B2GP-PLYP-D3(BJ)//ωB97X-D3(BJ) run on gaseous LuI3, name: lutetium triiodide (remark: not checked against measurements) finished: vertical IP = 9.40 eV, adiabatic ionization energy = 9.09 eV, adiabatic EA = 1.70 eV
ωB97M-V//ωB97X-D3(BJ) run on gaseous SiH3(hfac), name: (hexafluoroacetylacetonato)silane (remark: not checked against measurements) finished: vertical IP = 10.45 eV, adiabatic ionisation energy (cation relaxes to weakly associated fragments) = 9.22 eV, electron affinity (vertical) = 1.14 eV, adiabatic EA = 2.04 eV, vertical photodetachment energy of the anion = 2.81 eV
B2GP-PLYP-D3(BJ)//ωB97X-D3(BJ) run on gaseous GaMe2I, name: iododimethylgallium finished: vertical IP = 9.08 eV
B2GP-PLYP-D3(BJ)//ωB97X-D3(BJ) run on gaseous WOCl4(OH2), name: aquatetrachlorooxotungsten (remark: not checked against measurements) finished: vertical IP = 10.78 eV, adiabatic ionization energy = 9.88 eV, electron affinity (vertical) = 2.98 eV, adiabatic EA = 3.31 eV, vertical photodetachment energy of the anion = 3.56 eV
r2SCAN-D4//ωB97X-D3(BJ) run on gaseous YCl3(OMe2), name: trichloro(dimethyl ether)yttrium (remark: not checked against measurements) finished: vertical IP = 10.00 eV, adiabatic ionization energy = 9.59 eV, adiabatic EA = 0.56 eV, vertical photodetachment energy of the anion = 1.30 eV
ωB97M-V//ωB97X-D3(BJ) run on gaseous SnMeBr3, name: tribromo(methyl)tin (remark: not checked against measurements) finished: vertical IP = 10.59 eV, adiabatic ionization energy = 9.84 eV, electron affinity (vertical) = 0.58 eV, adiabatic EA = 1.94 eV, vertical photodetachment energy of the anion = 3.12 eV
PBE0-D3(BJ)//ωB97X-D3(BJ) run on gaseous EtCHO, name: propanal finished: vertical IP = 9.86 eV, adiabatic ionization energy = 9.71 eV
CCSD(T)//ωB97X-D3(BJ) run on gaseous Nb(SH)3, name: tris(sulfanyl)niobium (remark: not checked against measurements; the neutral has a lower form) finished: vertical IP = 7.79 eV, adiabatic ionization energy = 7.35 eV, electron affinity (vertical) = 1.27 eV, adiabatic electron affinity (rearranged anion) = 3.32 eV